First-principles data

crystal & system & functional & remark & result \\
\hline
freestanding (0001)-oriented film of wurtzite GaN (P63mc, 2 cation layers thick) & bare, faces named by its polarization as cut & r2SCAN+rVV10 & not checked against measurements; the film left that phase as it relaxed, and what it became depends on the search & excess stress per face along the cell's 3.19 Å edge (positive if tensile) -3.29 N/m; excess stress per face perpendicular to the cell's 3.19 Å edge (positive if tensile) -3.29 N/m; magnitude of the shear excess stress per face along the cell's 3.19 Å edge 0.00 N/m \\
O vacancy near the amorphous HfO$_2$/amorphous Al$_2$O$_3$ interface & 1.9 Å into the amorphous Al2O3 from interface 1, total charge 0, reaction: the O vacancy + H2 → 2 H on its cations & r2SCAN + harmonic transition-state theory & one path at one site in one model; only H's modes are counted; no tunnelling; not checked against measurements & kinetic isotope effect on the forward rate, hydrogen over deuterium (at 125 °C) 3.0; kinetic isotope effect on the forward rate, hydrogen over deuterium (at 400 °C) 2.4; kinetic isotope effect on the reverse rate, hydrogen over deuterium (at 125 °C) 2.3; kinetic isotope effect on the reverse rate, hydrogen over deuterium (at 400 °C) 1.8 \\
hydroxyl-terminated monoclinic HfO$_2$($\bar{1}$11) with 2.3 terminal and 2.3 bridged OH per nm² & band of the umbrella of CH3 bonded to Si (2 modes per cell) at the reacting site after the step O-H* + SiMe2(NMe2)2 → O-SiMe2(NMe2)* + HNMe2, A$_{cell}$ = 1.3 nm² & r2SCAN+rVV10 & not checked against measurements; the product may have lower forms & infrared intensity (per cell, field normal to the surface) 32 km/mol \\
reaction Rh(C2H4)2(Cp)* → Rh(cyclo[CCHCHCHCH])(C2H4)2* + H* on Rh(111) precovered with 1.9 (Cp) per nm² & lateral cell area: 1.57 nm² & harmonic transition-state theory on RPBE//rev-vdW-DF2 & any barrier to entering the layer is left out; may be too fast, as any rise to the separated fragments isn't counted & log10 of the reaction probability per collision from the gas (300 °C, if the layer doesn't block it) -15.5 \\
ZrO$_2$ + 12.5 at.% Ga + 12.5 at.% Nb (cation basis), orthorhombic Pbca, antipolar & fully relaxed, single Zr$_{24}$Ga$_4$Nb$_4$O$_{64}$ SQS & r2SCAN+rVV10 & - & volume per cation site 32.64 Å³ \\
gas-phase electron-impact dissociative ionization MoClBr$_4$ + e⁻ → Cl⁺ + MoBr$_4$ + 2e⁻ & - & B2GP-PLYP-D3(BJ)//ωB97X-D3(BJ) & not checked against measurements & thermochemical threshold energy at 0 K 14.94 eV \\
GaF3(01-12) at its fivefold site & reaction Ga* + F* + Hhfac(g) → Ga(hfac)* + HF(g) at a top Ga atom (originally bonded to 5 F), 2.01 nm² cell & RPBE//r2SCAN+rVV10 & not checked against measurements & reaction energy of the ligand's uptake 0.67 eV \\
wurtzite AlN with 33.3% In on the cation sublattice & (0001) film, ε$_{xx}$ = ε$_{yy}$ = +2%, single SQS cell (Al$_{32}$In$_{16}$N$_{48}$), lowest unconstrained switching pathway found, 48 f.u. switched & HSE06 on r2SCAN+rVV10 geometries & - & calculated band gap (at the transition state) 2.75 eV \\
O vacancy near the amorphous HfO$_2$/amorphous InGaZn$_4$O$_7$ interface & 1.0 Å into the amorphous HfO2 from interface 1, total charge 0, reaction: the O vacancy + H2 → 2 H on its cations & r²SCAN & one path at one site in one model; not checked against measurements & energy of the initial state relative to the neutral site alone and H2 in the gas 0.40 eV; energy of the transition state relative to the neutral site alone and H2 in the gas 0.47 eV; energy of the final state relative to the neutral site alone and H2 in the gas -1.10 eV \\
rutile TiO$_2$ with 1 Ti replaced by La and 1 O by F in a supercell of 8 formula units & minimum-energy configuration among those tried, relaxed to σ = 0, SG P1, ideal rutile axes a ≤ b, one domain, 0 K, constant strain & PBEsol & the same calculation in r2SCAN+rVV10 missed its lab check; the rutile cell is partly reconstructed; the cell is polar, so this may be a frozen ferroelectric's response; undoped rutile TiO2 comes out much too soft & permittivity between fields of ±1 MV/cm (along c) 48.3; polarization induced by 1 MV/cm (along c, in the stiffer sense) 4.15 μC/cm²; energy density stored at 1 MV/cm (along c, in the stiffer sense) 2.07 J/cm³; polarization induced by 1 MV/cm (along c, in the softer sense) 4.23 μC/cm²; energy density stored at 1 MV/cm (along c, in the softer sense) 2.12 J/cm³ \\
4H-SiC & Ag at an interstitial site, optimal growth conditions for doping, Ag at 0 eV on a chemical-potential scale where the pure element is 0 & r2SCAN with HSE06 band edges & a lower state may be missing; not checked against measurements & formation energy with Fermi level at valence band top (charge +2) 7.63 eV; formation energy with Fermi level at valence band top (charge +1) 8.21 eV; formation energy with Fermi level in mid gap 9.78 eV \\
a shorted capacitor of tetragonal (P4mm) PbZr0.5Ti0.5O3 (001) between Ag(001) electrodes & 17 cation planes thick, ending in PbO, ordered alloy, fcc Ag strained to fit the film, single domain & RPBE on r2SCAN+rVV10 geometries & the same calculation in HSE06 missed its lab check; an interface reacted & electron barrier (interface that the polarization points away from) 1.35 eV; electron barrier (interface that the polarization points toward) 0.99 eV; hole barrier (interface that the polarization points away from) 1.13 eV; hole barrier (interface that the polarization points toward) 1.49 eV \\